KLi₄Pd₃F₁₂ [Im3̄, no. 204] | DFT (r2SCAN) | average phonon frequency of the K atoms 155 cm^-1 | average phonon frequency of the Li atoms 324 cm^-1 | average phonon frequency of the Pd atoms 195 cm^-1 | average phonon frequency of the F atoms 294 cm^-1
Fe(H₂PO₂)₃ [R3̄, no. 148] | r2SCAN+rVV10 (remark: without LO-TO splitting) | ω_max(Γ) 2509 cm^-1